When ordered InGa$_{0.5}$Al$_{0.5}$Se$_{3}$ (P$\bar{6}$m2) (P = 1.5 GPa) is calculated with PBEsol, the volumetric strain is -2.200 %. When ReSTe (P$\bar{6}$m2) (P = 4 GPa) is calculated with PBE+D3(BJ), the volumetric strain is -6.537 %. We ran PBE on ordered InP$_{0.2}$As$_{0.4}$Sb$_{0.4}$ (R3m) (P = 2 GPa) and found that its volumetric strain is -3.995 %. We ran PBEsol on ZrMoS$_{5}$ (I4mm) (P = 2 GPa) and found that its volumetric strain is -3.849 %. When zhangpeishanite (BaFCl) (P = 1.5 GPa) is calculated with r2SCAN, the volumetric strain is -2.901 %. We ran PBE on TaSbO5 (I4mm) (at 20 GPa) and found that its volumetric strain is -15.73 %. When La$_{2}$YLuO$_{6}$ (P3m1) (P = 3 GPa) is calculated with PBE, the volumetric strain is -2.290 %. We ran PBE on Ti4O5 (I4/m) (at 3 GPa) and found that its volumetric strain is -1.399 %.